Calculated properties

Crystal	Symmetry	Case	Method	Remark	Result
LaAu$_5$	#191	-	DFT (r2SCAN)	-	electronic density of states near the Fermi level (within about 0.4 eV) 0.527 states/eV per atom
Hf$_3$NbS$_8$	#164	Br-on-S substitution (BrS) (site 3 of 4), 1 out of 24	r2SCAN+D3(BJ)	-	electronic density of states near the Fermi level (within about 0.4 eV) 0.311 states/eV per atom
Y$_3$ZnN	#62	Cu-on-Zn substitution (CuZn), 1 out of 8	hybrid DFT (HSE06)	doubtful: the average over energy may be far from the value at the Fermi level itself, and can even change the other way	electronic density of states near the Fermi level (within about 0.4 eV) 0.274 states/eV per atom
SnAsTe$_3$	-	2D sheet	DFT (LDA)	-	electronic density of states near the Fermi level (within about 0.4 eV) 0.453 states/eV per atom
Sr$_3$Ir$_4$Ga$_4$	#121	Sn-on-Ga substitution (SnGa), 1 out of 12	hybrid DFT (HSE06)	-	electronic density of states near the Fermi level (within about 0.4 eV) 0.448 states/eV per atom
CuAuSn	I4/mmm	In substituting for Au, 1 in 10	hybrid DFT (HSE06)	-	electronic density of states near the Fermi level (within about 0.4 eV) 0.267 states/eV per atom
BaSrGe$_3$	#15	Sn-on-Ge substitution (SnGe) (site 2 of 3), 1 out of 18	DFT (r2SCAN)	-	electronic density of states near the Fermi level (within about 0.4 eV) 0.440 states/eV per atom
Ti$_3$WSi$_4$	#47	-	DFT (r2SCAN)	-	electronic density of states near the Fermi level (within about 0.4 eV) 0.532 states/eV per atom
ordered NbAs$_{0.375}$P$_{0.625}$	#25	Sb-on-P substitution (SbP) (site 3 of 5), doped with 10% antimony	optB86b-vdW	-	electronic density of states near the Fermi level (within about 0.4 eV) 0.306 states/eV per atom
TiRuP	#157	Te-on-P substitution (TeP) (next to 6 Ru and 3 Ti), 1 out of 9	DFT (PBEsol)	-	electronic density of states near the Fermi level (within about 0.4 eV) 0.674 states/eV per atom
HfZrTi4N6	P3m1	neutral Hf-on-Ti antisite (site 1 of 4), 48-atom cell	DFT (r2SCAN)	-	electronic density of states near the Fermi level (within about 0.4 eV) 0.387 states/eV per atom
Co4SnSb12	Im-3	neutral Sb-on-Co antisite, 34-atom cell	r2SCAN+rVV10	-	electronic density of states near the Fermi level (within about 0.4 eV) 0.388 states/eV per atom
ScPdIn$_2$	#12	-	DFT (PBEsol)	-	electronic density of states near the Fermi level (within about 0.4 eV) 0.581 states/eV per atom
L10 PdHg	-	-	LAK	-	electronic density of states near the Fermi level (within about 0.4 eV) 0.277 states/eV per atom
Rh$_7$Pd	#225	Au-on-Pd substitution (AuPd), 1 out of 4	vdW-DF-cx	-	electronic density of states near the Fermi level (within about 0.4 eV) 1.567 states/eV per atom
Sr$_2$CaGa$_2$Ge$_2$	#71	-	vdW-DF	-	electronic density of states near the Fermi level (within about 0.4 eV) 0.299 states/eV per atom
Co$_2$PdNi$_6$	#12	-	DFT (PBEsol)	-	electronic density of states near the Fermi level (within about 0.4 eV) 1.291 states/eV per atom; spin polarization near the Fermi level -67.32 %; maximum site-projected spin moment 1.803 μB
AgGa$_3$Al	#186	neutral vacancy on the Ga sublattice (VGa) (next to 3 Al and 9 Ga), supercell of 40 atoms	DFT (PBEsol)	-	electronic density of states near the Fermi level (within about 0.4 eV) 0.357 states/eV per atom
PdAu	#51	neutral vacancy on the Au sublattice (VAu), supercell of 32 atoms	DFT (PBEsol)	-	electronic density of states near the Fermi level (within about 0.4 eV) 0.999 states/eV per atom
Ti2Sn	P63/mmc	-	HISS+SOC	-	electronic density of states near the Fermi level (within about 0.4 eV) 0.394 states/eV per atom
Ta$_4$W$_3$Mo$_4$	#12	neutral vacancy on the W sublattice (VW) (next to 4 Mo, 2 Ta and 2 W), supercell of 44 atoms	r2SCAN+D3(BJ)-ATM	-	electronic density of states near the Fermi level (within about 0.4 eV) 0.606 states/eV per atom
ordered Sn$_{0.2}$Ge$_{0.8}$	#8	neutral vacancy on the Ge sublattice (VGe) (site 6 of 8), supercell of 30 atoms	DFT (r2SCAN)	-	electronic density of states near the Fermi level (within about 0.4 eV) 0.187 states/eV per atom
ZrNbSn$_2$S$_8$	#6	Bi-on-Sn substitution (BiSn) (site 2 of 2), 1 out of 8	HSE12s	-	electronic density of states near the Fermi level (within about 0.4 eV) 0.158 states/eV per atom
WRh$_3$	#194	Sr-on-Rh substitution (SrRh), doped with 8.33% strontium	r2SCAN-L	-	electronic density of states near the Fermi level (within about 0.4 eV) 0.791 states/eV per atom